| Formula | Case | Functional | Remark | Standard reduction potential vs SHE [V] |
|---|---|---|---|---|
| the aqueous half-reaction [WO2F3(H2O)]⁻ + H⁺ + e⁻ ⇌ [WOF3(OH)(H2O)]⁻ | - | r2SCAN-D4/SMD//B3LYP-D4 with no outer waters | the same calculation in ωB97M-V/SMD missed its lab check; the method's mean absolute error on like measurements is 0.26 V | -0.82 |
| the aqueous half-reaction [Cu(C7H6N2)(H2O)5]²⁺ + e⁻ ⇌ [Cu(C7H6N2)(H2O)2]⁺ + 3 H2O | ligand, in any protonation state: benzimidazole | ωB97M-V/C-PCM//B3LYP-D4 with no outer waters and a literature proton hydration energy | the same calculation in ωB97M-V/SMD missed its lab check | 1.02 |
| the aqueous half-reaction [TiF2(OH)3(H2O)]⁻ + e⁻ ⇌ [TiF2(OH)3(H2O)]²⁻ | - | r2SCAN-D4/SMD//B3LYP-D4 with 12 explicit outer waters | the method's mean absolute error on like measurements is 0.30 V | -1.39 |
| half-reaction [NiF4(H2O)2]⁻(aq) + e⁻ ⇌ [NiF4(H2O)2]²⁻(aq) | - | PBE0-D3(BJ)/SMD//B3LYP-D4 with no outer waters and a literature proton hydration energy | the same calculation in ωB97M-V/SMD missed its lab check; the method's mean absolute error on like measurements is 0.38 V; a species may have a lower form | 1.35 |
| aqueous half-reaction [TiOF2(OH)2]²⁻ + H2O + H⁺ + e⁻ ⇌ [TiF2(OH)3(H2O)]²⁻ | - | PBE0-D3(BJ)/SMD//B3LYP-D4 with 12 explicit outer waters | the method's mean absolute error on like measurements is 0.19 V | -0.68 |
| one-electron reduction of aqueous [MoOF(OH)3(H2O)]⁻, with uptake of one H⁺, to [MoF(OH)4(H2O)]⁻ | - | ωB97M-V/SMD//B3LYP-D4 with 12 explicit outer waters | the method's mean absolute error on like measurements is 0.19 V | -0.30 |
| aqueous half-reaction [WOF5(OH)]²⁻ + H⁺ + e⁻ ⇌ [WOF5]²⁻ + H2O | - | PBE0-D3(BJ)/SMD//B3LYP-D4 with no outer waters | the same calculation in ωB97M-V/SMD missed its lab check; the method's mean absolute error on like measurements is 0.38 V | 0.36 |
| aqueous half-reaction [WF4(OH)(H2O)] + H⁺ + e⁻ ⇌ [WF4(H2O)2] | - | ωB97M-V/C-PCM//B3LYP-D4 with no outer waters | the same calculation in ωB97M-V/SMD missed its lab check | -0.30 |
| aqueous [TiF3(OH)(H2O)2] + e⁻ = [TiF3(OH)(H2O)2]⁻ | - | ωB97M-V/C-PCM//B3LYP-D4 with no outer waters and a literature proton hydration energy | the same calculation in ωB97M-V/SMD missed its lab check | -0.61 |
| aqueous half-reaction [Ir(NH3)2(H2O)4]⁴⁺ + e⁻ ⇌ [Ir(NH3)2(H2O)4]³⁺ | - | r2SCAN-D4/SMD//B3LYP-D4 with 12 explicit outer waters | the method's mean absolute error on like measurements is 0.30 V; a species often fell apart among outer waters | 1.54 |